DFT results

- amorphous-phase Si₂N₂O, reaction Si-N + HCl → Si-Cl + H-N of one molecule with one Si-N bond, one site chosen for a low TS energy: bond length 1.72 Å, Si under attack bound to 1 O and 3 N, departing N bound to 3 Si at 87° and 122° from the bond: transition-state theory on r2SCAN+rVV10 (remark: not checked against measurements; a learned potential made the glass; the highest of 2 saddles; the attacked bond doesn't fully break; no tunnelling or back reaction) log10(A/s⁻¹) at 900 °C (ZPE term included in A) 13.1
- bilayer of α-In2Se3-type In2Te3 (fourfold side up) on α-In2Se3-type In2Te3 (fourfold side down) in AbBcA CaBbC stacking, stacking sequence read from the bottom up, capital letters denote anions: rev-vdW-DF2 with spin-orbit coupling (remark: not checked against measurements; a layer's own planes slip at some shifts, so it may keep its form only by symmetry) VB edge position at Γ relative to E_vac on the upper side -4.618 eV, layer 1 character of the valence-band maximum (bottom layer = 1) 50 %, layer 2 character of the valence-band maximum (bottom layer = 1) 50 %, Γ-point CB edge position vs. top vacuum level -4.369 eV, share of the CBM partial charge density in layer 1 from the bottom 50 %, share of the CBM partial charge density in layer 2 from the bottom 50 %
- [Sn(C₆H₆O₇)(H₂O)](aq), distorted seesaw, singlet, ligand bound by 1 alcohol OH and 2 carboxyl O, protonated at carboxyl O and coordinated alcohol O; ligand, in any protonation state: citrate: ωB97M-V/SMD//B3LYP-D4 with no outer waters min. WBI, Sn–O(ligand carboxyl) 0.42, largest Wiberg index of the Sn–O bonds to carboxyl donor atoms 0.45, Sn–ligand alcohol OH Wiberg bond index 0.26, Sn–O(H2O) WBI 0.24
- Nb₂N in No. 162, Ti diffusion via vacancies, Nb-site substitutional–vacancy pair, vacancy also on the Nb site: RPBE on r2SCAN geometries (remark: not checked against measurements; activation energies built on it missed their lab check) in-plane migration barrier, (001) plane 2.99 eV, upper bound on the barrier to 3D long-range migration, Em 3.47 eV, maximum saddle-point energy of the dopant-moving jumps, with the lowest dopant–vacancy pair as zero 2.58 eV